{"compound": "TiAlN2", "space_group": "I41/amd", "system": "I trapped at a vacancy of Al, I next to 6 N and 1 Ti, one Ti atom moved from its own site to a site of Al, including the vacancy's formation, I taken from I2 gas, removed Al referred to the pure element", "method": "r2SCAN meta-GGA", "remark": "not checked against measurements", "solution energy without ZPE correction [eV]": 11.52, "solution energy E_sol including zero-point energy [eV]": 11.55}
{"compound": "ZrN", "space_group": "Fm-3m", "system": "O trapped at a vacancy of Zr, O next to 3 Zr and 4 N, including the vacancy's formation, O taken from H2O with release of H2, removed Zr referred to the pure element", "method": "PBEsol on rescaled r²SCAN geometries", "remark": "not checked against measurements; a site further from the vacancy may bind it more", "solution energy without ZPE correction [eV]": 5.44, "energy of dissolution (r2SCAN ZPVE included) [eV]": 5.24}
{"compound": "IrO2", "space_group": "P42/mnm", "system": "zinc interstitial", "method": "optB86b-vdW on r²SCAN geometries", "remark": "not checked against measurements", "E_sol(Zn) vs. bulk Zn [eV]": 2.16}
{"compound": "TaC", "space_group": "Fm-3m", "system": "palladium substitutional on carbon, rich limits set by the pure elements or spontaneous vacancies, ignoring other compounds", "method": "optB86b-vdW on r²SCAN geometries", "remark": "not checked against measurements", "defect formation energy of dissolved Pd, Ta-rich chemical potentials, bulk Pd reference [eV]": 3.31, "defect formation energy of dissolved Pd, C-rich chemical potentials, bulk Pd reference [eV]": 3.91}
{"compound": "Ti3SiC2", "space_group": "P63/mmc", "system": "Ge on C's site", "method": "RPBE on r²SCAN geometries", "remark": "not checked against measurements", "heat of solution of germanium (references: bulk Ge, diamond-phase carbon) [eV]": 3.83}
{"compound": "TiB2", "space_group": "P6/mmm", "system": "magnesium substitutional on titanium", "method": "RPBE on r²SCAN geometries", "remark": "not checked against measurements; may not be converged with the cell's size", "solution energy of Mg relative to bulk Mg and bulk Ti [eV]": 3.08}
{"compound": "WC", "space_group": "P-6m2", "system": "indium substitutional on carbon, rich limits set by the pure elements or spontaneous vacancies, ignoring other compounds", "method": "RPBE on r²SCAN geometries", "remark": "not checked against measurements", "defect formation energy of dissolved In, W-rich chemical potentials, bulk In reference [eV]": 10.42, "defect formation energy of dissolved In, C-rich chemical potentials, bulk In reference [eV]": 10.83}
{"compound": "Ta4N5", "space_group": "I4/m", "system": "tin substitutional on nitrogen, the lowest of the inequivalent sites", "method": "PBEsol on r²SCAN geometries", "remark": "not checked against measurements", "Sn impurity formation energy, referenced to bulk Sn and N2 [eV]": 6.93}
{"compound": "ScAl", "space_group": "Pm-3m", "system": "V on Sc's site", "method": "RPBE on r²SCAN geometries", "remark": "not checked against measurements", "solution energy of V relative to bulk V and bulk Sc [eV]": 1.29}
{"compound": "NiSi2", "space_group": "Fm-3m", "system": "vanadium substitutional on nickel", "method": "RPBE on r²SCAN geometries", "remark": "not checked against measurements", "solution energy of V relative to bulk V and bulk Ni [eV]": 1.28}
{"compound": "borosilicate glass (Si30B8O72 model, Si:B = 15:4)", "system": "one triplet O2 molecule, at one cell's lowest site, centred 3.15 Å from the nearest atom of the undisturbed glass, closest contact O to O 3.07 Å", "method": "rev-vdW-DF2 on r²SCAN+rVV10 geometries", "remark": "not checked against measurements; the glass is a bond-switching model; the search can miss sites where the gas takes an electron or reacts", "E_sol (vs. free gas, < 0 if bound) [eV]": -0.27}
{"compound": "TiC", "space_group": "Fm-3m", "system": "Ge on C's site, rich limits set by the pure elements or spontaneous vacancies, ignoring other compounds", "method": "PBEsol on r²SCAN geometries", "remark": "not checked against measurements", "defect formation energy of dissolved Ge, Ti-rich chemical potentials, bulk Ge reference [eV]": 2.69, "defect formation energy of dissolved Ge, C-rich chemical potentials, bulk Ge reference [eV]": 3.36}
{"compound": "Ni2Al3", "space_group": "P-3m1", "system": "Ar trapped at a vacancy of Al, the lowest of the inequivalent Al sites, Ar next to 5 Al and 2 Ni, host Ni displaced off the lattice sites, including the vacancy's formation, Ar taken from Ar gas, removed Al referred to the pure element", "method": "RPBE on rescaled r²SCAN geometries", "remark": "not checked against measurements", "solution energy without ZPE correction [eV]": 6.21, "energy of dissolution (r2SCAN ZPVE included) [eV]": 6.24}
{"compound": "CoSi2", "space_group": "Fm-3m", "system": "F trapped at a vacancy of Co, F next to 2 Si, including the vacancy's formation, F taken from HF with release of H2, removed Co referred to the pure element", "method": "r²SCAN+rVV10 on rescaled r²SCAN geometries", "remark": "not checked against measurements", "solution energy without ZPE correction [eV]": 2.89, "energy of dissolution (r2SCAN ZPVE included) [eV]": 2.83}
{"compound": "PtAl2", "space_group": "Fm-3m", "system": "chromium substitutional on aluminum", "method": "PBEsol on r²SCAN geometries", "remark": "not checked against measurements", "solution energy of Cr relative to bulk Cr and bulk Al [eV]": 2.05}
{"compound": "HfB2", "space_group": "P6/mmm", "system": "Ag on Hf's site, rich limits set by the pure elements or spontaneous vacancies, ignoring other compounds", "method": "PBEsol on r²SCAN geometries", "remark": "not checked against measurements; may not be converged with the cell's size", "defect formation energy of dissolved Ag, Hf-rich chemical potentials, bulk Ag reference [eV]": 6.02, "defect formation energy of dissolved Ag, B-rich chemical potentials, bulk Ag reference [eV]": 2.78}